Simulation summary

reaction Ni(Me-amd)2(g) + 7/2 CH3OH(g) → Ni(s) + 7/2 CO(g) + 2 N2(g) + 8 CH4(g), Me-amd: N,N'-dimethylacetamidinate; rev-vdW-DF2 (remark: this method missed its lab check, putting depositions too far uphill); reaction energy (electronic) -1.54 eV; Gibbs free energy of reaction at 200 °C and 1 bar partial pressure of each gas -8.23 eV; Gibbs free energy of reaction at 300 °C and 1 bar partial pressure of each gas -9.44 eV; Gibbs free energy of reaction at 400 °C and 1 bar partial pressure of each gas -10.63 eV
reaction 3 MoO2Cl2(g) + 2 (CH3)2NNH2(g) → Mo(s) + 2 MoOCl3(g) + 4 CO(g) + 8 H2(g) + 2 N2(g); optB88-vdW//rev-vdW-DF2 (remark: this method missed its lab check, putting depositions too far uphill); reaction energy (electronic) 7.88 eV; Gibbs free energy of reaction at 200 °C and 1 bar partial pressure of each gas -1.34 eV; Gibbs free energy of reaction at 300 °C and 1 bar partial pressure of each gas -2.86 eV; Gibbs free energy of reaction at 400 °C and 1 bar partial pressure of each gas -4.40 eV
reaction RhCp(CO)2(g) + 25/2 O3(g) → Rh(s) + 5 CO2(g) + 2 CO(g) + 25/2 O2(g) + 5/2 H2O(g); rev-vdW-DF2 (remark: this method missed its lab check, putting depositions too far uphill); reaction energy (electronic) -41.46 eV; Gibbs free energy of reaction at 200 °C and 1 bar partial pressure of each gas -47.09 eV; Gibbs free energy of reaction at 300 °C and 1 bar partial pressure of each gas -48.30 eV; Gibbs free energy of reaction at 400 °C and 1 bar partial pressure of each gas -49.47 eV
reaction 5 MoH2Cp2(g) + 3 SiHCl3(g) + 3 H2(g) → Mo5Si3(s) + 10 CpH(g) + 9 HCl(g); RPBE//rev-vdW-DF2 (remark: this method missed its lab check, putting depositions too far uphill); reaction energy (electronic) 2.75 eV; Gibbs free energy of reaction at 200 °C and 1 bar partial pressure of each gas -3.22 eV; Gibbs free energy of reaction at 300 °C and 1 bar partial pressure of each gas -4.53 eV; Gibbs free energy of reaction at 400 °C and 1 bar partial pressure of each gas -5.80 eV
reaction 1/3 Al(CH3)3(g) + 1/3 [CuCl]3(g) → Cu(s) + 1/3 AlCl3(g) + CH3(g); rev-vdW-DF2 (remark: this method missed its lab check, putting depositions too far uphill); reaction energy (electronic) 0.55 eV; Gibbs free energy of reaction at 200 °C and 1 bar partial pressure of each gas 0.10 eV; Gibbs free energy of reaction at 300 °C and 1 bar partial pressure of each gas 0.03 eV; Gibbs free energy of reaction at 400 °C and 1 bar partial pressure of each gas -0.05 eV
reaction Ir(CH2CHCHCH2)Cp(g) + 10 H2O(g) → Ir(s) + CH2CHCHCH2(g) + 5 CO2(g) + 25/2 H2(g); r2SCAN+rVV10//rev-vdW-DF2 (remark: this method missed its lab check, putting depositions too far uphill); reaction energy (electronic) 4.32 eV; Gibbs free energy of reaction at 200 °C and 1 bar partial pressure of each gas -1.82 eV; Gibbs free energy of reaction at 300 °C and 1 bar partial pressure of each gas -2.64 eV; Gibbs free energy of reaction at 400 °C and 1 bar partial pressure of each gas -3.49 eV
reaction Co(EtCp)2(g) + 14 O2(g) → Co(s) + 14 CO2(g) + 9 H2(g); r2SCAN+rVV10//rev-vdW-DF2 (remark: this method missed its lab check, putting depositions too far uphill); reaction energy (electronic) -53.32 eV; Gibbs free energy of reaction at 200 °C and 1 bar partial pressure of each gas -58.73 eV; Gibbs free energy of reaction at 300 °C and 1 bar partial pressure of each gas -59.60 eV; Gibbs free energy of reaction at 400 °C and 1 bar partial pressure of each gas -60.50 eV
reaction Zr(CH3O)(MeCp)2(CH3)(g) + 2 SiH4(g) → ZrSi2(s) + MeCpH(g) + cyclo[C(CH2)CHCHCHCH](g) + 1/2 C2H4(g) + HCHO(g) + 5 H2(g), MeCpH: 1-methylcyclopentadiene; rev-vdW-DF2 (remark: this method missed its lab check, putting depositions too far uphill); reaction energy (electronic) 4.20 eV; Gibbs free energy of reaction at 200 °C and 1 bar partial pressure of each gas 0.32 eV; Gibbs free energy of reaction at 300 °C and 1 bar partial pressure of each gas -0.37 eV; Gibbs free energy of reaction at 400 °C and 1 bar partial pressure of each gas -1.08 eV
overall reaction TaI₅(g) + 3 Al(CH₃)₃(g) = Al₃Ta(s) + 2 C₂H₆(g) + 5 CH₃I(g); rev-vdW-DF2 (remark: this method missed its lab check, putting depositions too far uphill); reaction energy (electronic) 0.80 eV; Gibbs free energy of reaction at 200 °C and 1 bar partial pressure of each gas 0.03 eV; Gibbs free energy of reaction at 300 °C and 1 bar partial pressure of each gas -0.16 eV; Gibbs free energy of reaction at 400 °C and 1 bar partial pressure of each gas -0.34 eV
the reaction Mo(PF3)6(g) + 2 SiH3N(CH3)2(g) → MoSi2(s) + 6 PF3(g) + 2 CH3NCH2(g) + 4 H2(g); r2SCAN+rVV10//rev-vdW-DF2 (remark: this method missed its lab check, putting depositions too far uphill); reaction energy (electronic) 5.80 eV; Gibbs free energy of reaction at 200 °C and 1 bar partial pressure of each gas -1.34 eV; Gibbs free energy of reaction at 300 °C and 1 bar partial pressure of each gas -2.64 eV; Gibbs free energy of reaction at 400 °C and 1 bar partial pressure of each gas -3.93 eV
overall reaction 5 Ti[N(CH₃)₂]4(g) + 6 SiH₃Cl(g) → Ti₅Si₃(s) + 3 SiH₂Cl₂(g) + 20 CH₃NCH₂(g) + 16 H₂(g); rev-vdW-DF2 (remark: this method missed its lab check, putting depositions too far uphill); reaction energy (electronic) 26.05 eV; Gibbs free energy of reaction at 200 °C and 1 bar partial pressure of each gas 4.34 eV; Gibbs free energy of reaction at 300 °C and 1 bar partial pressure of each gas 0.55 eV; Gibbs free energy of reaction at 400 °C and 1 bar partial pressure of each gas -3.27 eV
the reaction Co(iPr-amd)2(g) + 2/3 Si3H8(g) → CoSi2(s) + 2 CH3CH(CH3)NCCH2(g) + 2 CH3CN(g) + C2H4(g) + 17/3 H2(g), iPr-amd: N,N'-diisopropylacetamidinate; rev-vdW-DF2 (remark: this method missed its lab check, putting depositions too far uphill); reaction energy (electronic) 4.32 eV; Gibbs free energy of reaction at 200 °C and 1 bar partial pressure of each gas -3.00 eV; Gibbs free energy of reaction at 300 °C and 1 bar partial pressure of each gas -4.29 eV; Gibbs free energy of reaction at 400 °C and 1 bar partial pressure of each gas -5.57 eV
reaction Cu(hfac)(cod)(g) + 2 AlH3(N(CH3)3)(g) → CuAl(s) + AlH2(hfac)(g) + cod(g) + 2 N(CH3)3(g) + 2 H2(g), cod: 1,5-cyclooctadiene, hfac: hexafluoroacetylacetonate; optB88-vdW//rev-vdW-DF2 (remark: this method missed its lab check, putting depositions too far uphill); reaction energy (electronic) -1.12 eV; Gibbs free energy of reaction at 200 °C and 1 bar partial pressure of each gas -3.18 eV; Gibbs free energy of reaction at 300 °C and 1 bar partial pressure of each gas -3.58 eV; Gibbs free energy of reaction at 400 °C and 1 bar partial pressure of each gas -3.97 eV
reaction Ru(EtCp)(dmpd)(g) + 10 O3(g) → Ru(s) + 14 CO2(g) + 8 H2(g) + 2 H2O(g), dmpd: 2,4-dimethylpentadienyl; r2SCAN+rVV10//rev-vdW-DF2 (remark: this method missed its lab check, putting depositions too far uphill); reaction energy (electronic) -75.82 eV; Gibbs free energy of reaction at 200 °C and 1 bar partial pressure of each gas -84.79 eV; Gibbs free energy of reaction at 300 °C and 1 bar partial pressure of each gas -86.45 eV; Gibbs free energy of reaction at 400 °C and 1 bar partial pressure of each gas -88.12 eV
reaction of W(C₆H₆)₂ gas with 18 CH₃CH(CH₃)OH gas to form solid tungsten, 18 CH₃C(CH₃)O(g) and 12 CH₄(g); RPBE//rev-vdW-DF2 (remark: this method missed its lab check, putting depositions too far uphill); reaction energy (electronic) -6.27 eV; Gibbs free energy of reaction at 200 °C and 1 bar partial pressure of each gas -17.26 eV; Gibbs free energy of reaction at 300 °C and 1 bar partial pressure of each gas -19.21 eV; Gibbs free energy of reaction at 400 °C and 1 bar partial pressure of each gas -21.14 eV